- AlN (wurtzite), In content 4.17% of cation sites, cell relaxed to zero stress, single Al₄₆In₂N₄₈ SQS, lowest-energy polarization inversion path found with no imposed uniformity, 48 f.u.: GGA-PBEsol (remark: not checked against measurements) polarisation switching barrier 87.7 meV per formula unit
- p(2×2) asymmetric-dimer reconstruction of clean Si(100), O atom (bonded to C) of intact adsorbed CO, 0.85 nm⁻² coverage: r2SCAN on r2SCAN+rVV10 geometries ground-state Bader charge of O -1.07 e
- elementary step Si₂Cl₆* → 2SiCl₃* on CoSi(100) (Co/Si-terminated): harmonic transition-state theory on r2SCAN+rVV10//rev-vdW-DF2 (remark: the same calculation in rev-vdW-DF2 missed its lab check on barriers; the slab's lower magnetic state isn't used) log10 k_f(200 °C) in s⁻¹ 9.7, log10 k_f(300 °C) in s⁻¹ 10.3, log10 k_f(400 °C) in s⁻¹ 10.7, log10 k_b (s⁻¹ per site, unit coverages) at 300 °C -1.0, log10 of the reactive sticking probability at 300 °C 0.0
- aqueous [Al(C5H7O2)(OH)(H2O)3]⁺, octahedral, singlet, ligand bound by 2 carbonyl O; ligand, in any protonation state: acetylacetonate: ωB97M-V/SMD//B3LYP-D4 with no outer waters lowest Wiberg bond order from Al to the ligand's carbonyl O 0.41, highest Wiberg bond order from Al to the ligand's carbonyl O 0.42, aluminum–hydroxo Wiberg bond order (WBO) 0.58, Wiberg bond index between aluminum and the aqua ligand 0.32
- polar o-phase HfO₂ with Zr replacing 25% of the cations plane by plane, in adjacent cation planes normal to its a axis, zero stress, Hf₂₄Zr₈O₆₄ supercell, homogeneous polarization switching via the tetragonal phase: r2SCAN+rVV10 (remark: not checked against measurements) polarisation switching barrier 73.5 meV per formula unit, energy of the polarization-reversed state with respect to the starting state, for a fixed dopant arrangement 0.0 meV per formula unit, half the switched polarization along c 53.9 μC cm⁻²
- α-quartz silicon(IV) oxide, Hᵢ-P_{Si} associate, charge state 0, C1 symmetry: RPBE at r2SCAN's lattice bond length r(P–H) in the defect centre 1.406 Å
- a shorted capacitor of tetragonal (P4mm) PbTiO3 (001) between SrO-ended SrRuO3(001) electrodes, 17 cation planes thick, ending in TiO2, cubic perovskite SrRuO3 strained to fit the film, abrupt single-domain model, with Sn in place of all the outermost cations at its top interface, polarized away from the top interface: PBEsol on r2SCAN+rVV10 geometries (remark: not checked against measurements; sensitive to spin; carriers spilled into the film in r2SCAN+rVV10, so barriers and fields reflect a pinned band edge, not the interface; sensitive to spin in the reference capacitor; carriers spilled into the film in r2SCAN+rVV10, so barriers and fields reflect a pinned band edge, not the interface in the reference capacitor) top-interface CBO shift from the stoichiometric-interface value -0.15 eV
- Al (fcc)/MoSi₂ (C11b) interface in the (111)/(110) orientation, lower crystal first, 7:3 ratio of surface cells, max. strain 2.5%, 19° between close-packed directions of adjacent crystals: GGA-PBEsol (remark: the same calculation in r2SCAN missed its lab check; an idealized interface) W_ad of the Al/MoSi₂ interface with Al below 2.55 J/m2
- removal of NH₂ from gaseous InH(NH₂) to leave InH: PBE0-D3(BJ)//ωB97X-D3(BJ) (remark: not checked against measurements) BDE at 0 K 1.64 eV
- single adatom of Mo on Cu(111) with one quarter of its top-layer sites taken by Au: transition-state theory on RPBE with r2SCAN+rVV10's prefactor (remark: not checked against measurements; the saddle is unconfirmed; the added element's arrangement is assumed) single-path hopping rate in the most favourable direction at 25 °C 3.1e+09 s⁻¹, single-path hopping rate in the most favourable direction at 100 °C 1.1e+10 s⁻¹, single-path hopping rate in the most favourable direction at 250 °C 4.7e+10 s⁻¹
- NH₃ on fluorinated monoclinic HfO₂(1̄11) with 18.3 F/nm², molecular adsorption, coverage 0.76 nm⁻²: RPA@PBEsol//r2SCAN+rVV10 (remark: not checked against measurements; the surface is metastable, as it has a lower form; a bond of the surface opens) adsorption energy E_ads (negative = exothermic) -1.37 eV
- gas-phase dissociative ionization e⁻ + CH2NHMe → CH2=NH + CH3⁺ + 2 e⁻, parent molecule: methylaminomethyl radical: CCSD(T)//ωB97X-D3(BJ) (remark: not checked against measurements) thermodynamic threshold energy at 0 K 10.57 eV
- gaseous SiBr3, name: tribromosilyl radical: binary-encounter-Bethe (BEB) theory on Hartree-Fock orbitals with an ωB97M-V threshold (remark: not checked against measurements) peak electron-impact total ionization cross section (TICS) 14.4 Å², incident electron energy at maximum ionization cross section 62 eV
- oxygen vacancy (V_O) in the vicinity of the β-Ga₂O₃(2̄01)/amorphous Al₂O₃ interface, 1.1 Å into the β-Ga2O3 from interface 1, total charge +1, reaction: H in the O vacancy → the vacancy + H on a nearby anion: HISS + transition-state theory with a kT/h prefactor (remark: one path at one site in one model; the products have a lower arrangement; not checked against measurements) decadic logarithm of the ZPVE-corrected rate constant of the reverse reaction in s⁻¹ at 125 °C 9.4, decadic logarithm of the ZPVE-corrected rate constant of the reverse reaction in s⁻¹ at 400 °C 11.1
- low-density a-InGaZnO₄ (ρ = 5.24 g/cm³), O atom (bonded to 3 In and 1 Zn; 2.75 Å from the defect) at an O vacancy holding two H (charge +2; as one H on metal and a hydroxyl; the missing O was bonded to 2 In and 2 Zn; nearest metals Zn at 1.9 Å, Zn at 2.0 Å, In at 2.3 Å, In at 2.7 Å and Ga at 3.5 Å): LAK on r2SCAN geometries (remark: such values missed their lab check; a learned potential made the glass) ¹⁷O quadrupole coupling constant (C_Q) 2.92 MHz
- nickel monoaluminide (NiAl) (Pm3̄m), Fe_Al at the (110) APB, R = 1/2[11̄1], after in-plane sliding away from the ideal structure: PBEsol on r2SCAN geometries (remark: not checked against measurements) segregation energy at the site closest to the fault plane (negative = bound) -0.127 eV
- rhodium monosilicide (RhSi) (Pnma), Ti_{Rh} defect: LAK + defect scattering theory (remark: not checked against measurements; only the initial slope, as a whole at.% may add far less) direction-averaged residual resistivity per atomic percent in the dilute limit 266 μΩ cm per at.%
- (001)Si/Si₄O₅N₂ structure, added S atom (bonded to 2 Si at 2.12 Å with an angle of 102°; 4.8 Å into the amorphous Si4O5N2 from the interface) at an N dangling bond (backed by two Si) with S in place of the N (charge 0; 4.8 Å into the amorphous Si4O5N2 from the interface) in a stack: HSE06 ΔSCF (remark: atoms' shifts narrowly missed their lab check; one small model of the interface) E_VBM(Si) − E_CL(S 2p3/2), calibrated to one experimental line 162.26 eV
- CH₂C(O)CHCCHC(a) → CHC(O)CHCCHC(a) + H(a) on the Ru(0001) facet: r2SCAN+rVV10//rev-vdW-DF2 (remark: not checked against measurements) ΔE of reaction with adsorbates at infinite separation 0.20 eV
- single Ni adatom on free-standing pristine graphene under 4% biaxial tensile strain, adsorption site, 72-atom periodic sheet: r2SCAN+rVV10 WF, atom side 4.24 eV
- O vacancy with added H near the amorphous HfO₂/amorphous InGaZn₄O₇ interface, 0.9 Å deep in a-InGaZn₄O₇, measured from interface 2: HSE (remark: one site in one model; the passivant doesn't stay bonded at the defect; a nearby site is lower; a lower state of another sort isn't counted; includes a wider rearrangement of the stack; not checked against measurements) energy required to remove the H atom to a free atom, with the Fermi level at the CBM of amorphous InGaZn₄O₇ 3.37 eV
- surface reaction AlH(CH₃)₂_ads → Al(CH₃)₂_ads + H_ads on RhAl(110), Al/Rh termination: RPBE//rev-vdW-DF2 (remark: the top lies below the separated reactants or products) transition-state energy referenced to the vapor-phase reactant -1.65 eV
- Cu(111) under a methylated silica monolayer that faces it with 4 metal-bound oxygens per Si8O12 cell, low-k insulator, modelled: RPA (remark: not checked against measurements; an idealized interface; sensitive to the k-points) energy gained as the hydroxylated monolayer bonds to the metal and releases H2 (positive if favorable) 0.184 J/m²
- Al(N(CH3)2)F adsorbed on Al-terminated γ-TiAl(110): rev-vdW-DF2 (remark: this method missed its lab check) formation energy referenced to solid Al and gas-phase CH₄, NH₃, HF and H₂ -1.54 eV
- Si–O bond-breaking step in the wet etching of SiO₂ (modeled by the Si(OH)₃-OSiH₃ cluster) by aqueous HF with HCl, microsolvated by 3 additional H2O, c(preassociated etchant) = 1 mol/L, associative path: ωB97M-V/SMD//B3LYP-D4 (remark: this method missed its lab check) electronic energy ΔE of the prereaction complex referenced to the free reactants -52.1 kJ/mol, TS1 electronic energy relative to infinitely separated reactants (Si-F bond forming, H transferring) -19.5 kJ/mol, electronic energy of INT1 (adduct) relative to the isolated reactants -38.7 kJ/mol, electronic energy of the hydrogen-transfer transition state (TS2) referenced to the infinitely separated reactants -41.8 kJ/mol, electronic energy of the adduct intermediate IM2 with respect to the separated reactants -49.2 kJ/mol, electronic energy of the silicon–oxygen bond cleavage transition state (TS3) referenced to the infinitely separated reactants -46.0 kJ/mol
- Si-terminated tetragonal MoSi₂(112) with one Mo atom 1.1 Å below the surface replaced by Ni: rev-vdW-DF2 (remark: this method missed its lab check on pure metals; metastable, as a structure with a displaced host atom lies lower) energy change on replacing one Mo with Ni (solid Mo and ferromagnetic solid Ni reservoirs) 1.06 eV, energy of the impurity at this site relative to the same kind of site 5.0 Å deep (negative means more stable here) -0.77 eV
- clean 2×1 two-atomic-layer Ge film on Si(001), reaction SiH2Cl2(g) → SiHCl2* + H* (dissociative adsorption) at the two atoms of one dimer (bare Ge and bare Ge), A = 2.36 nm² per surface cell: transition-state theory on rev-vdW-DF2//r2SCAN+rVV10 (remark: r2SCAN+rVV10 missed its lab check on barriers) log₁₀ of the rate of crossing the barrier from the gas, per free site, in s⁻¹, at p = 1 Torr and T = 400 °C -1.5, log₁₀ of the rate of crossing the barrier from the gas, per free site, in s⁻¹, at p = 1 Torr and T = 600 °C -0.8, log₁₀ of the rate of crossing the barrier from the gas, per free site, in s⁻¹, at p = 1 Torr and T = 800 °C -0.4, log₁₀ of the rate of crossing the barrier from the gas, per free site, in s⁻¹, at p = 1 Torr and T = 1000 °C 0.0, common logarithm of the rate constant in s⁻¹ for the adsorbed reactant to cross the barrier at 400 °C 6.6, common logarithm of the rate constant in s⁻¹ for the adsorbed reactant to cross the barrier at 600 °C 7.7
- an antiparallel bilayer of PtSe2 sliding from AbC AcB to AbC BaC stacking, under a vertical pressure of 8 GPa, sites lettered from the bottom, anions in capitals: rev-vdW-DF2 (remark: not checked against measurements; sensitive to the choice of valence shells) energy barrier to lateral sliding of the layers 98.26 meV per unit cell, area-normalized sliding barrier 8.231 meV/Å^2, interlayer shear strength 1898 MPa
- amorphous In-Zn mixed oxide with a molar In-to-Zn ratio of 1:2, O atom (bonded to 1 In and 3 Zn; 3.92 Å from the defect) at interstitial H (charge +1; as a hydroxyl; nearest metals Zn at 2.4 Å, Zn at 2.6 Å, Zn at 2.6 Å, Zn at 2.6 Å and Zn at 2.7 Å): r²SCAN (remark: such values missed their lab check; a learned potential made the glass; the structure isn't a minimum in HSE06) ¹⁷O quadrupole coupling constant (C_Q) 3.04 MHz, EFG tensor asymmetry 0.53
- Al₄Zr₅ (P6₃/mcm): rev-vdW-DF2 atomic volume 19.7 Å³/atom
- SiFI adspecies on the Si termination of TaSi₂(101̄2): RPBE//rev-vdW-DF2 (remark: the same calculation in rev-vdW-DF2 missed its lab check) reaction energy of formation from gaseous HF, SiH₄, HI and H₂ -1.65 eV
- a-Si₃N₄ with 4.3 NH₂/nm² and 4.3 NH/nm², tetrakis(ethylmethylamido)hafnium adsorbed on a full inhibitor layer of acetylacetone (enol) (bound by Hacac + NH2* → C5H7O2* + NH3; 3.4 per nm²), less one molecule per cell,, A = 1.16 nm² per cell: optB88-vdW//r2SCAN+rVV10 (remark: not checked against measurements; crowded by its periodic images; one patch of a glass that a learned potential made; the slab has a lower form) energy change on adsorption of the intact molecule (negative if bound) -1.42 eV